DFT results

When dissociation of adsorbed CCHC into CCC* and H* on Al-terminated Al$_3$Ti(110) is calculated with RPBE//rev-vdW-DF2 (remark: not checked against measurements), the reaction energy relative to isolated adsorbed species, without coadsorbate interactions is 0.00 eV.

We ran rev-vdW-DF2 on the reaction Rh(CH3C(O)CHC(CH2)O)* → Rh* + CH3C(O)CHC(CH2)O* on Si-terminated MnP-type RhSi(011) (axes b < a < c) (remark: this method puts whole depositions too far uphill) and found that its reaction energy relative to isolated adsorbed species, without coadsorbate interactions is -0.02 eV.

We ran optB88-vdW//r2SCAN+rVV10 on the reaction [C4H10O3Si]H* + HfCp(NMe2)3 → [C4H10O3Si]Hf(C5H5)(NMe2)2* + HNMe2 (HfCp(NMe2)3 = (cyclopentadienyl)tris(dimethylamido)hafnium) at a full inhibitor layer of butyltrihydroxysilane (bound by Si(nBu)(OH)3 + OH* → SiC4H11O3* + H2O; 4.2 per nm²), less one molecule per cell, on amorphous HfO$_2$ with 6.7×10¹⁴ OH/cm² (slab cell with a surface area of 1.19 nm²) (remark: not checked against measurements; one patch of a glass that a learned potential made; the reference layer relaxed to a lower form) and found that its energy change of reaction from isolated reactants to adsorbed products is -1.48 eV.

When the Ti + W system (two neutral atoms in free space) (state: lowest found, energy reference: free atoms) is calculated with scalar-relativistic PBE0 (remark: not checked against measurements), the pair interaction energy at an interatomic distance of 0.3 Å is 9124.0 eV, the pair interaction energy at an interatomic distance of 0.35 Å is 6084.3 eV, the pair interaction energy at an interatomic distance of 0.4 Å is 4153.1 eV, the pair interaction energy at an interatomic distance of 0.45 Å is 2895.5 eV, the pair interaction energy at an interatomic distance of 0.5 Å is 2070.7 eV and the pair interaction energy at an interatomic distance of 0.6 Å is 1128.6 eV.

We ran rev-vdW-DF2 on an ordered monolayer of the phosphonic acid C8H19O3P (R-PO(OH)2 → RPO3* + H2, R = octyl) on clean Co(0001) (packing density 3.81 molecules/nm², 1 per supercell) (remark: not checked against measurements) and found that its average reaction energy per adsorbate (uncoated surface and gas as reference, negative = favourable) is -1.51 eV, its ΔE$_{rxn}$ per unit area (vs uncoated surface + gas, negative if exothermic) is -5.8 eV/nm² and its bare-surface work function Φ$_0$ is 5.22 eV.

We ran r2SCAN+rVV10 on a free-standing (010) film of 2 cation layers cut from polar orthorhombic (Pca21) Hf0.5Zr0.5O2 (polar axis c, Hf and Zr in alternate planes, with 2 H2O taken up on each face per 27 Å² cell) (remark: not checked against measurements) and found that its mean bond length of surface oxygen with 4 cation neighbours is 2.17 Å, its mean QTAIM charge of surface O with 4 nearest-neighbour cations is -1.34 e, its mean OH–cation bond distance for surface OH with 1 cation neighbour is 2.00 Å, its average net charge from Bader analysis of surface OH coordinated to 1 metal center is -0.66 e, its average M–OH bond length for surface OH coordinated to 2 cations is 2.16 Å and its average Bader charge per surface OH group with 2 cation neighbors is -0.68 e.

We ran DFT-r2SCAN on polar orthorhombic (Pca21) ZrO2 with Er on 6.25% of the cation sites and compensating vacancies on 1.56% of the O sites ((111) film at +2% biaxial strain, one quasi-random Zr30Er2O63 cell) (remark: not checked against measurements) and found that its average clamped static dielectric constant is 30.4, its static dielectric constant perpendicular to the film plane at constant strain is 29.3, its average ion-clamped dielectric constant ε$_∞$ is 4.94, its low-frequency dielectric constant along [100], the long axis, at constant strain is 22.6, its ε$_b$ at fixed strain (static) is 31.6 and its clamped static relative permittivity along the polar axis c is 36.9.

We ran PBE0-D3(BJ)//ωB97X-D3(BJ) on dissociative electron capture by gaseous CaH$_2$ to give CaH⁻ and atomic hydrogen (remark: not checked against measurements) and found that its E$_{th}$ (thermochemical, 0 K) is 1.56 eV.

When baddeleyite-type TiO2 with 6 Hf for Ti in 8 formula units (one quasi-random structure, cell and atomic positions fully optimized) is calculated with DFT-PBEsol (remark: not checked against measurements; these methods wrongly put other TiO2 phases below rutile; the baddeleyite-type cell's phonons weren't tested), the total energy referenced to the rutile polymorph is -121.5 meV per formula unit.

We ran PBEsol ΔSCF on HSE06 geometries on the mean line of the regular Hf atoms inside the amorphous HfO2 in a stack of HfO$_2$ layer on the (0001) surface of GaN (remark: one small model of the interface) and found that its ΔE$_B$(Hf 4f) relative to HfF$_4$(g) (solid from E$_{VBM}$ of GaN, gas from E$_{vac}$) is -9.87 eV.

When the reaction RuO* → Ru* + O* on Ru(10-11) is calculated with harmonic transition-state theory on optB88-vdW//rev-vdW-DF2 (remark: the same calculation in rev-vdW-DF2 missed its lab check on barriers), the log10 of the rate constant of the forward reaction in s⁻¹ at 200 °C is 10.8, the log10 of the rate constant of the forward reaction in s⁻¹ at 300 °C is 11.2, the log10 of the rate constant of the forward reaction in s⁻¹ at 400 °C is 11.5 and the log10 of the backward rate constant in site⁻¹ s⁻¹ at 300 °C and unit coverages is 8.3.

We ran a mean-field microkinetic model on optB88-vdW//rev-vdW-DF2 (worse than guessing on published processes) on thermal ALD of Rh on Rh(211) from Rh(CH2CHCHCH2)Cp, then H2 (doses: 10 Pa for 2 s then 100 Pa for 10 s, with 5 s purges) (remark: this model missed its lab check; every site acts as a step edge in the model; the precursor already loosens a ligand as it lands; the model has no sink for the precursor's carbon, so any that stays limits growth) and found that its onset temperature of the ALD window in a scan from 50 to 400 °C is 300 °C.

When a Cl atom (in CH3Cl2Si; bonded to Si, and to Ir of the surface) of reacted SiMeCl3 (split into CH3Cl2Si (on Ir and O) and Cl (on Ir)) on Ir(111)-(2×2)-O (θ = 1/4, fcc sites) (adsorbate coverage of 0.98 per nm²) is calculated with RPBE ΔSCF on r2SCAN+rVV10 geometries (remark: its lab check passed, but had no case like this; other products may be lower), the Cl 2p3/2 binding energy (referenced to the Fermi level, calibrated to one measured line) is 199.18 eV.

When an Ag atom occupying an Al lattice site (AgAl) in tetragonal CuAl$_2$ (copper dialuminide) [#140] is calculated with RPBE + defect scattering theory (remark: not checked against measurements), the orientationally averaged specific residual resistivity (dilute limit) is 3.46 μΩ cm per at.%.

When the gas-phase dissociative ionization e⁻ + BMe2 → BMe⁺ + CH3 + 2 e⁻ is calculated with CCSD(T)//ωB97X-D3(BJ) (remark: not checked against measurements), the E$_{th}$ (thermochemical, 0 K) is 11.91 eV.

We ran CCSD(T)//ωB97X-D3(BJ) on the electron-induced loss of a singly charged fluorine cation from gas-phase WF$_2$Cl$_3$ leaving neutral WFCl$_3$ and 2 free electrons (remark: not checked against measurements) and found that its E$_{th}$ (thermochemical, 0 K) is 21.89 eV.